| formula | case | theory | remark | result |
|---|---|---|---|---|
| HF-mediated aqueous Si-O bond scission in Si(OH)3-OSi(CH3)3, modelling a silylated oxide or a low-k film | with 3 extra explicit water molecules and 1 M etchant, via an associative route | r2SCAN-D4/SMD//B3LYP-D4 | this method missed its lab check | Gibbs energy of the reactant complex relative to the separated reactants (25 °C) 10.0 kJ/mol; Gibbs energy of the first transition state relative to the separated reactants (Si-F forms and 2 H transfers, 25 °C) 53.6 kJ/mol; Gibbs energy of the first intermediate relative to the separated reactants (adduct, 25 °C) 45.2 kJ/mol; Gibbs energy of the second intermediate relative to the separated reactants (adduct, 25 °C) 34.4 kJ/mol; Gibbs energy of the third transition state relative to the separated reactants (Si-O breaks, 25 °C) 41.8 kJ/mol; Gibbs energy of the product complex relative to the separated reactants (25 °C) 8.9 kJ/mol |
| Si–O bond cleavage in Si(OH)3-OH by H2O in the aqueous phase | in water alone, 1 additional explicit solvent water, associative mechanism | r2SCAN-D4/SMD//B3LYP-D4 | this method missed its lab check | Gibbs energy of the reactant complex relative to the separated reactants (25 °C) 7.8 kJ/mol; Gibbs energy of the first transition state relative to the separated reactants (Si-O forms, 25 °C) 62.5 kJ/mol; Gibbs energy of the intermediate relative to the separated reactants (adduct, 25 °C) 58.4 kJ/mol; Gibbs energy of the second transition state relative to the separated reactants (Si-O breaks and 2 H transfers, 25 °C) 93.2 kJ/mol; Gibbs energy of the product complex relative to the separated reactants (25 °C) 8.0 kJ/mol |
| the aqueous cleavage of the Si-N bond of Si(OH)3-NHSi(NH2)3 (a cluster model of silicon nitride) by H3PO4 | 3 further explicit waters, etchant at 1 mol/L, associative path | PBE0-D3(BJ)/SMD//B3LYP-D4 | this method missed its lab check | Gibbs energy of the reactant complex relative to the separated reactants (25 °C) -30.3 kJ/mol; Gibbs energy of the first transition state relative to the separated reactants (Si-O forms, 25 °C) 30.5 kJ/mol; Gibbs energy of the intermediate relative to the separated reactants (adduct, 25 °C) -9.1 kJ/mol; Gibbs energy of the product complex relative to the separated reactants (25 °C) -61.8 kJ/mol |
| reaction of the OH⁻ anion with GeH2(SiH3)–SiH3 (model compound for SiGe) that cleaves the Ge–Si linkage in water | explicit solvation by 2 extra waters, 1 molar etchant, direct channel, not via an adduct | ωB97M-V/SMD//B3LYP-D4 | this method missed its lab check | Gibbs energy of the reactant complex relative to the separated reactants (25 °C) 27.9 kJ/mol; Gibbs energy of the first transition state relative to the separated reactants (Ge-O forms and Ge-Si breaks, 25 °C) 100.7 kJ/mol; Gibbs energy of the intermediate relative to the separated reactants (with the bond broken and a new group on the center, 25 °C) 93.4 kJ/mol; Gibbs energy of the second transition state relative to the separated reactants (H transfer, 25 °C) 104.1 kJ/mol; Gibbs energy of the product complex relative to the separated reactants (25 °C) 26.3 kJ/mol |
| the aqueous cleavage of the Si-O bond of Si(CH3)2(OH)-OSi(OH)3 (a cluster model of a low-k organosilicate) by HF2⁻ | 3 further explicit waters, etchant at 1 mol/L, associative path | LC-ωPBE-D3(BJ)/SMD//B3LYP-D4 | this method missed its lab check | Gibbs energy of the reactant complex relative to the separated reactants (25 °C) 7.1 kJ/mol; Gibbs energy of the first transition state relative to the separated reactants (Si-F forms, 25 °C) 71.5 kJ/mol; Gibbs energy of the intermediate relative to the separated reactants (adduct, 25 °C) 60.4 kJ/mol; Gibbs energy of the product complex relative to the separated reactants (25 °C) 16.0 kJ/mol |
| reaction in which the F⁻ anion, accompanied by the NH4⁺ cation, splits the Si–O bond of Si(OSiH3)(CH3)2–OSiH3 (a cluster model of a low-dielectric-constant organosilicate) in water | associative reaction path, 1 M etchant as a preformed complex, 3 added explicit waters | ωB97M-V/C-PCM//B3LYP-D4 | this method missed its lab check | Gibbs energy of the reactant complex relative to the separated reactants (25 °C) 41.6 kJ/mol; Gibbs energy of the first transition state relative to the separated reactants (Si-F forms, 25 °C) 66.1 kJ/mol; Gibbs energy of the intermediate relative to the separated reactants (adduct, 25 °C) 62.5 kJ/mol; Gibbs energy of the second transition state relative to the separated reactants (Si-O breaks, 25 °C) 79.3 kJ/mol; Gibbs energy of the product complex relative to the separated reactants (25 °C) 58.8 kJ/mol |
| HF-induced Si-Cl cleavage in Si(SiH3)3-Cl (halogen-etched Si cluster model, aqueous) | no additional explicit waters, 1 M etchant, direct pathway without adduct formation | r2SCAN-D4/SMD//B3LYP-D4 | this method missed its lab check | Gibbs energy of the reactant complex relative to the separated reactants (25 °C) 20.9 kJ/mol; Gibbs energy of the transition state relative to the separated reactants (Si-F forms, Si-Cl breaks and H transfer, 25 °C) 147.0 kJ/mol; Gibbs energy of the product complex relative to the separated reactants (25 °C) 7.4 kJ/mol |
| aqueous cleavage of the Si-O bond of Si(OH)3-OPO(OH)2 (a cluster model of phosphosilicate glass) by F⁻ with NH4⁺ | associative reaction path, 1 M etchant as a preformed complex, 3 added explicit waters | PBE0-D3(BJ)/SMD//B3LYP-D4 | this method missed its lab check | Gibbs energy of the reactant complex relative to the separated reactants (25 °C) -39.1 kJ/mol; Gibbs energy of the first transition state relative to the separated reactants (Si-F forms, 25 °C) 2.3 kJ/mol; Gibbs energy of the intermediate relative to the separated reactants (adduct, 25 °C) -37.4 kJ/mol; Gibbs energy of the second transition state relative to the separated reactants (Si-O breaks, 25 °C) -26.1 kJ/mol; Gibbs energy of the product complex relative to the separated reactants (25 °C) -53.8 kJ/mol |
| cleavage of the Si–Si bond in the Si cluster model Si(SiH3)(OH)2-SiH3 by aqueous HF2⁻ | with 2 extra explicit water molecules and 1 M etchant, via an associative route | ωB97M-V/SMD//B3LYP-D4 | this method missed its lab check | Gibbs energy of the reactant complex relative to the separated reactants (25 °C) 10.1 kJ/mol; Gibbs energy of the first transition state relative to the separated reactants (Si-F forms and 2 H transfers, 25 °C) 44.9 kJ/mol; Gibbs energy of the first intermediate relative to the separated reactants (adduct, 25 °C) 26.4 kJ/mol; Gibbs energy of the second transition state relative to the separated reactants (Si-Si breaks, 25 °C) 51.7 kJ/mol; Gibbs energy of the second intermediate relative to the separated reactants (with the bond broken and a new group on the center, 25 °C) 32.8 kJ/mol; Gibbs energy of the product complex relative to the separated reactants (25 °C) -114.2 kJ/mol |
| H3O⁺-mediated Si–O bond hydrolysis in Si(CH3)(OH)2–OH (low-k SiCOH cluster model) in aqueous solution | with 3 extra explicit water molecules and 1 M etchant, via an associative route | ωB97M-V/C-PCM//B3LYP-D4 | this method missed its lab check; probably too high, as the hydronium must stay beside the bond | Gibbs energy of the reactant complex relative to the separated reactants (25 °C) 18.7 kJ/mol; Gibbs energy of the intermediate relative to the separated reactants (adduct, 25 °C) 74.5 kJ/mol; Gibbs energy of the product complex relative to the separated reactants (25 °C) 24.6 kJ/mol |
| reaction of the H2PO4⁻ anion with Si(CH3)2(NH2)–NHSiH3 (model compound for SiCN) that cleaves the Si–N linkage in water | with 3 extra explicit water molecules and 1 M etchant, via an associative route | LC-ωPBE-D3(BJ)/SMD//B3LYP-D4 | this method missed its lab check | Gibbs energy of the reactant complex relative to the separated reactants (25 °C) 0.1 kJ/mol; Gibbs energy of the first transition state relative to the separated reactants (Si-O forms, 25 °C) 38.9 kJ/mol; Gibbs energy of the first intermediate relative to the separated reactants (adduct, 25 °C) -6.7 kJ/mol; Gibbs energy of the second transition state relative to the separated reactants (H transfer, 25 °C) 12.8 kJ/mol; Gibbs energy of the second intermediate relative to the separated reactants (adduct, 25 °C) -10.5 kJ/mol; Gibbs energy of the third transition state relative to the separated reactants (Si-N breaks, 25 °C) -0.3 kJ/mol |
| H3PO4-induced splitting of the Si–N bond in a water-solvated silicon nitride cluster (SiF3-N(SiH3)2) | with 6 extra explicit water molecules and 1 M etchant, via an associative route | LC-ωPBE-D3(BJ)/SMD//B3LYP-D4 | this method missed its lab check | Gibbs energy of the reactant complex relative to the separated reactants (25 °C) 29.5 kJ/mol; Gibbs energy of the first transition state relative to the separated reactants (Si-O forms and H transfer, 25 °C) 32.4 kJ/mol; Gibbs energy of the first intermediate relative to the separated reactants (adduct, 25 °C) 0.8 kJ/mol; Gibbs energy of the second transition state relative to the separated reactants (H transfer, 25 °C) 31.3 kJ/mol; Gibbs energy of the second intermediate relative to the separated reactants (adduct, 25 °C) 6.7 kJ/mol; Gibbs energy of the third transition state relative to the separated reactants (Si-N breaks, 25 °C) 30.4 kJ/mol |